PBEsol predicts that a sheet of WMoSe4 has a unit cell dimension a of 3.271 Å, a cell length b of 5.667 Å, an average nearest-neighbor distance of 2.520 Å and a separation of the outermost nuclei along the surface normal of 3.340 Å. PBE+U gives FeYF6 (P42/m) a unit cell dimension a of 4.913 Å and a lattice parameter c of 8.321 Å. PBEsol predicts that Y4As2Se3 (P-6m2) has a unit cell dimension a of 8.463 Å, a lattice parameter c of 3.862 Å, a density of 5.147 g/cm3 and an average nearest-neighbor distance of 2.800 Å. PBEsol gives ordered NiSi0.25Ge0.75 (Pm) a unit cell dimension a of 5.284 Å, a cell length b of 3.399 Å, a lattice parameter c of 5.699 Å, a density of 7.798 g/cm3, an average nearest-neighbor distance of 2.309 Å and an interaxial angle β in the conventional cell of 90.04 deg. PBE predicts that AsMn2SbO6 (R3m) (+3% biaxial strain in the (0001) plane) has a unit cell dimension a of 5.759 Å, a lattice parameter c of 14.31 Å, a density of 4.878 g/cm3, an average nearest-neighbor distance of 1.948 Å, a shortest As nearest-neighbour distance of 1.872 Å and a distance from As to its farthest first-shell neighbor of 1.872 Å. PBE predicts that Ta2O5 (Pmmn) has a unit cell dimension a of 3.870 Å, a cell length b of 13.13 Å, a lattice parameter c of 3.905 Å, a density of 7.398 g/cm3, an average nearest-neighbor distance of 1.923 Å and a distance from Ta to its farthest first-shell neighbor of 2.223 Å. Experimentally, Ta2O5 (phase not stated) has a density of 8.02 g/cm³. PBE+U gives Ga8MnEu2 (P4/mmm) a unit cell dimension a of 4.426 Å and a lattice parameter c of 11.44 Å. PBE predicts that Sn2Ni3Au2 (Cm) has a unit cell dimension a of 11.73 Å, a cell length b of 4.073 Å, a lattice parameter c of 5.335 Å, a density of 11.28 g/cm3, an average nearest-neighbor distance of 2.553 Å and an interaxial angle β in the conventional cell of 111.1 deg. PBEsol gives RuCo2NiSi8 (P2/m) a unit cell dimension a of 6.647 Å, a cell length b of 3.801 Å, a lattice parameter c of 6.649 Å, a density of 5.286 g/cm3, an average nearest-neighbor distance of 2.306 Å and an interaxial angle β in the conventional cell of 110.0 deg. PBEsol predicts that NiTi (P-6m2) (P = 7.5 GPa) has a unit cell dimension a of 2.679 Å, a lattice parameter c of 4.022 Å, a density of 7.079 g/cm3, an average nearest-neighbor distance of 2.537 Å and a shortest distance between nickel and a neighbouring atom of 2.537 Å. Experiment gives NiTi (austenite, Pm-3m) at ambient pressure a density of 6.45 g/cm³. LDA gives GaScYN3 (P3m1) a unit cell dimension a of 3.207 Å, a lattice parameter c of 7.628 Å, a density of 6.002 g/cm3 and an average nearest-neighbor distance of 2.220 Å. PBE gives NbW (I41/amd) (-1% biaxial strain in the (110) plane) a unit cell dimension a of 6.474 Å, a lattice parameter c of 6.409 Å, a density of 13.69 g/cm3, an average nearest-neighbor distance of 2.774 Å, a shortest Nb nearest-neighbour distance of 2.774 Å and a distance from Nb to its farthest first-shell neighbor of 2.814 Å. PBEsol predicts that In4GaP5 (Imm2) (-1.5% uniaxial strain along [001]) has a unit cell dimension a of 4.113 Å, a cell length b of 20.59 Å, a lattice parameter c of 5.703 Å, a density of 4.703 g/cm3, an average nearest-neighbor distance of 2.466 Å and a shortest In nearest-neighbour distance of 2.525 Å. PBE gives Ni3PtCo2Fe2 (Pmm2) ([100] axis strained uniaxially by -2.4%) a unit cell dimension a of 3.542 Å, a cell length b of 3.670 Å, a lattice parameter c of 7.243 Å, a density of 10.59 g/cm3, an average nearest-neighbor distance of 2.497 Å and a shortest Pt nearest-neighbour distance of 2.550 Å. PBEsol gives CuAu2 (P63/mmc) a unit cell dimension a of 4.433 Å, a lattice parameter c of 5.401 Å, a density of 16.52 g/cm3 and an average nearest-neighbor distance of 2.607 Å. PBE gives Ga2NP (R3m) (P = 9 GPa) a unit cell dimension a of 3.463 Å, a lattice parameter c of 17.30 Å, a density of 5.113 g/cm3, an average nearest-neighbor distance of 2.045 Å, a shortest P nearest-neighbour distance of 2.228 Å and a distance from P to its farthest first-shell neighbor of 2.308 Å.